Calculated properties

With rev-vdW-DF2//r2SCAN+rVV10, we obtain for the etch step (*N)2SiF2 + HF(g) + H2O(g) → (*N)SiF3 + *NH + H2O(g) (HF breaking the Si-N back bond, with H2O as the proton's relay; once the site has reacted with 1 HF; the site also has a dative bond to *NH2) on β-Si3N4(0001) with surface group densities of 6.0 nm⁻² for OH and 6.0 nm⁻² for NH (1.50 nm² surface cell) (remark: not checked against measurements; the surface is metastable, as it has a lower form) a combined adsorption energy E_ads of both molecules in the pre-reaction complex (negative if favourable) of -1.44 eV, a ΣE(isolated products) − ΣE(isolated reactants) of -0.68 eV and an adsorbed product complex energy with respect to the isolated reactants of -1.13 eV.
With rev-vdW-DF2//r2SCAN+rVV10, we obtain for the etch step (*O)3Si(OSi(CH3)3) + HF(g) + NH3(g) → (*O)3SiF + NH3(g) + Si(CH3)3(OH)(g) (HF replacing OSi(CH3)3, with NH3 as the proton's relay) on amorphous SiO2 terminated by -OSi(CH₃)₃ at 2.1 nm⁻² and -OH at 2.1 nm⁻² (Si site, reactant r(Si-O) = 1.59, 1.61, 1.65, 1.65 Å, rupture of the 1.59 Å bond, A_cell = 1.45 nm²) (remark: not checked against measurements; one patch of a glass that a learned potential made; one site of one small amorphous model) a combined adsorption energy E_ads of both molecules in the pre-reaction complex (negative if favourable) of -1.46 eV, a ΣE(isolated products) − ΣE(isolated reactants) of 0.06 eV, an adsorbed product complex energy with respect to the isolated reactants of -0.65 eV and an energy to remove the two co-adsorbed product molecules to the gas phase of 0.71 eV.